Simulation summary

Q: What does HSE06 give for GaSc3O in Pmmm, no. 47?
A: The calculated VBM–CBM gap is 0.00 eV.

Task: estimate the PBEsol result for HgZn5Te6 in P31m, no. 157.
Answer: volume 28.9 Å^3/atom

Q: What does PBEsol give for the Si_Ga defect in GaRh2LaGe in I4mm, no. 107 (1 in 5)?
A: The substitution energy E_sub is -0.78 eV.

Task: estimate the r2SCAN result for ScY2Ga2InN6 in Amm2, no. 38.
Answer: volume 14.2 Å^3/atom